First-principles data

With r²SCAN+U, we obtain for K6PuO6 (R-3, rhombohedral) a volume of 18.7 Å³/atom.
Calculations on NbW2Mo8 (C2/m, monoclinic) with r2SCAN yield a reflectance (450 nm) of 59 %, a reflectance (550 nm) of 58 %, a reflectance (633 nm) of 61 % and a reflectance (650 nm) of 61 %.
Calculations on Ba2AgZn3Al4 (P-4m2, tetragonal) with r2SCAN yield a mean Bader charge (Ba) of 1.19 e, a mean Bader charge (Ag) of -1.22 e, a mean Bader charge (Zn) of -0.94 e and a mean Bader charge (Al) of 0.41 e.
With r2SCAN, we obtain for Sr2Pd5Cu5 (Pmmm, orthorhombic) an elastic constant (C11) of 207 GPa, an elastic constant (C12) of 79.2 GPa, an elastic constant (C13) of 79.6 GPa, an elastic constant (C22) of 171 GPa, an elastic constant (C23) of 72.9 GPa and an elastic constant (C33) of 167 GPa.